[r2SCAN meta-GGA] Sr6BiAl(BO3)6 (R-3): B 2p electron count per atom (filled states) = 1.1, centre of gravity of the occupied B 2p states with respect to the top of the valence band = -4.52 eV, O 2p electron count per atom (filled states) = 5.1, centre of gravity of the occupied O 2p states with respect to the top of the valence band = -2.83 eV
[r2SCAN meta-GGA] LaTiPO (P4/nmm): P 3p electron count per atom (filled states) = 4.0, normalized first moment of the occupied P 3p projected density of states about EF = -3.38 eV, O 2p electron count per atom (filled states) = 4.7, normalized first moment of the occupied O 2p projected density of states about EF = -4.43 eV
[r2SCAN meta-GGA] La2Pt4CuSb3 (P-4m2): Cu 3d electron count per atom (filled states) = 9.8, normalized first moment of the occupied Cu 3d projected density of states about EF = -2.48 eV, Sb 5s electron count per atom (filled states) = 1.5, normalized first moment of the occupied Sb 5s projected density of states about EF = -10.47 eV, Sb 5p electron count per atom (filled states) = 3.4, normalized first moment of the occupied Sb 5p projected density of states about EF = -4.16 eV
[r2SCAN meta-GGA] ordered Zr0.25Ti0.75N (Pm-3m): Zr 4d electron count per atom (filled states) = 2.4, normalized first moment of the occupied Zr 4d projected density of states about EF = -4.99 eV, Ti 3d electron count per atom (filled states) = 2.5, normalized first moment of the occupied Ti 3d projected density of states about EF = -3.71 eV, N 2p electron count per atom (filled states) = 4.2, normalized first moment of the occupied N 2p projected density of states about EF = -5.37 eV
[r2SCAN+rVV10] Cs3HI2 (P-3m1): Cs 5p electron count per atom (filled states) = 6.0, centre of gravity of the occupied Cs 5p states with respect to the top of the valence band = -8.07 eV, H 1s electron count per atom (filled states) = 1.6, centre of gravity of the occupied H 1s states with respect to the top of the valence band = -0.05 eV, I 5p electron count per atom (filled states) = 5.7, centre of gravity of the occupied I 5p states with respect to the top of the valence band = -1.55 eV
[r2SCAN meta-GGA] K2MoAs2O9 (P2_1/c): As 4p electron count per atom (filled states) = 1.2, centre of gravity of the occupied As 4p states with respect to the top of the valence band = -4.35 eV, O 2p electron count per atom (filled states) = 4.9, centre of gravity of the occupied O 2p states with respect to the top of the valence band = -2.09 eV
[r2SCAN meta-GGA] Ba8Bi4O17 (Cm): O 2p electron count per atom (filled states) = 5.2, centre of gravity of the occupied O 2p states with respect to the top of the valence band = -2.24 eV
[r2SCAN meta-GGA] NaAlAs2O7 (P21/c): O 2p electron count per atom (filled states) = 5.0, centre of gravity of the occupied O 2p states with respect to the top of the valence band = -2.61 eV
[r2SCAN meta-GGA] La10Ga3Te3 (P-62m): La 5d electron count per atom (filled states) = 2.2, normalized first moment of the occupied La 5d projected density of states about EF = -1.46 eV, La 4f electron count per atom (filled states) = 0.1, normalized first moment of the occupied La 4f projected density of states about EF = -1.17 eV, Ga 4s electron count per atom (filled states) = 1.2, normalized first moment of the occupied Ga 4s projected density of states about EF = -5.52 eV
[r2SCAN meta-GGA] Y3Cu2Ga7 (Cmmm): Ga 4p electron count per atom (filled states) = 2.2, normalized first moment of the occupied Ga 4p projected density of states about EF = -2.96 eV
[r2SCAN+rVV10] C13H13FN2OS (P-1): N 2p electron count per atom (filled states) = 3.5, centre of gravity of the occupied N 2p states with respect to the top of the valence band = -5.91 eV, S 3p electron count per atom (filled states) = 4.4, centre of gravity of the occupied S 3p states with respect to the top of the valence band = -1.26 eV, F 2p electron count per atom (filled states) = 5.2, centre of gravity of the occupied F 2p states with respect to the top of the valence band = -6.14 eV
[r2SCAN meta-GGA] Sr2Rh5Zn5 (Pmmm): Rh 4d electron count per atom (filled states) = 8.7, normalized first moment of the occupied Rh 4d projected density of states about EF = -1.93 eV, Zn 3d electron count per atom (filled states) = 10, normalized first moment of the occupied Zn 3d projected density of states about EF = -7.20 eV
[r2SCAN meta-GGA] Th7Co3 (P6_3mc): Th 6d electron count per atom (filled states) = 2.9, normalized first moment of the occupied Th 6d projected density of states about EF = -1.86 eV, Th 5f electron count per atom (filled states) = 0.5, normalized first moment of the occupied Th 5f projected density of states about EF = -1.29 eV, Co 3d electron count per atom (filled states) = 7.9, normalized first moment of the occupied Co 3d projected density of states about EF = -1.87 eV
[r2SCAN meta-GGA] Y3Ni8In (R3m): Y 4d electron count per atom (filled states) = 2.4, normalized first moment of the occupied Y 4d projected density of states about EF = -2.67 eV, Ni 3d electron count per atom (filled states) = 8.9, normalized first moment of the occupied Ni 3d projected density of states about EF = -1.87 eV, In 5s electron count per atom (filled states) = 1.2, normalized first moment of the occupied In 5s projected density of states about EF = -6.48 eV
[r2SCAN meta-GGA] La2RuIr3Ge4 (P-4m2): Ir 5d electron count per atom (filled states) = 8.1, normalized first moment of the occupied Ir 5d projected density of states about EF = -2.92 eV, Ge 4s electron count per atom (filled states) = 1.4, normalized first moment of the occupied Ge 4s projected density of states about EF = -9.31 eV, Ge 4p electron count per atom (filled states) = 2.7, normalized first moment of the occupied Ge 4p projected density of states about EF = -3.79 eV
[r2SCAN meta-GGA] hexagonal MnNiGa: Mn 3d electron count per atom (filled states) = 5.6, normalized first moment of the occupied Mn 3d projected density of states about EF = -3.03 eV, Ni 3d electron count per atom (filled states) = 8.9, normalized first moment of the occupied Ni 3d projected density of states about EF = -2.09 eV, Ga 4s electron count per atom (filled states) = 1.3, normalized first moment of the occupied Ga 4s projected density of states about EF = -7.33 eV
[r2SCAN+rVV10] C14H14Br2N4Pb (P2/c): N 2p electron count per atom (filled states) = 3.4, centre of gravity of the occupied N 2p states with respect to the top of the valence band = -4.25 eV, H 1s electron count per atom (filled states) = 0.7, centre of gravity of the occupied H 1s states with respect to the top of the valence band = -5.70 eV, Br 4p electron count per atom (filled states) = 5.5, centre of gravity of the occupied Br 4p states with respect to the top of the valence band = -1.57 eV
[r2SCAN meta-GGA] TaPtB (Cmcm): Ta 5d electron count per atom (filled states) = 3.9, normalized first moment of the occupied Ta 5d projected density of states about EF = -3.82 eV, Pt 5d electron count per atom (filled states) = 8.9, normalized first moment of the occupied Pt 5d projected density of states about EF = -3.93 eV, B 2p electron count per atom (filled states) = 2.6, normalized first moment of the occupied B 2p projected density of states about EF = -5.41 eV
[r2SCAN meta-GGA] Sr4Ru3O10 (I4/mmm): Ru 4d electron count per atom (filled states) = 5.9, normalized first moment of the occupied Ru 4d projected density of states about EF = -4.26 eV, O 2p electron count per atom (filled states) = 5.1, normalized first moment of the occupied O 2p projected density of states about EF = -4.38 eV
[r2SCAN meta-GGA] Pd5Te (C2/m): Pd 4d electron count per atom (filled states) = 9.3, normalized first moment of the occupied Pd 4d projected density of states about EF = -2.58 eV, Te 5s electron count per atom (filled states) = 1.7, normalized first moment of the occupied Te 5s projected density of states about EF = -12.76 eV, Te 5p electron count per atom (filled states) = 3.8, normalized first moment of the occupied Te 5p projected density of states about EF = -5.54 eV
[r2SCAN+U] SrMn2(PO4)2 (R-3): Mn 3d electron count per atom (filled states) = 5.2, centre of gravity of the occupied Mn 3d states with respect to the top of the valence band = -2.16 eV, P 3p electron count per atom (filled states) = 1.1, centre of gravity of the occupied P 3p states with respect to the top of the valence band = -5.77 eV, O 2p electron count per atom (filled states) = 5.1, centre of gravity of the occupied O 2p states with respect to the top of the valence band = -3.57 eV
[r2SCAN+rVV10] K6H2Cl3F (C2/m): K 3p electron count per atom (filled states) = 6.0, centre of gravity of the occupied K 3p states with respect to the top of the valence band = -12.60 eV, H 1s electron count per atom (filled states) = 1.6, centre of gravity of the occupied H 1s states with respect to the top of the valence band = -0.16 eV, Cl 3p electron count per atom (filled states) = 5.8, centre of gravity of the occupied Cl 3p states with respect to the top of the valence band = -2.21 eV
[r2SCAN meta-GGA] LaRhIn5 (P4/mmm): La 5d electron count per atom (filled states) = 2.5, normalized first moment of the occupied La 5d projected density of states about EF = -2.37 eV, La 4f electron count per atom (filled states) = 0.1, normalized first moment of the occupied La 4f projected density of states about EF = -1.28 eV, Rh 4d electron count per atom (filled states) = 8.4, normalized first moment of the occupied Rh 4d projected density of states about EF = -2.42 eV
[r2SCAN+rVV10] Ba3Pd2Bi4 (C2/m): Bi 6p electron count per atom (filled states) = 4.0, normalized first moment of the occupied Bi 6p projected density of states about EF = -2.35 eV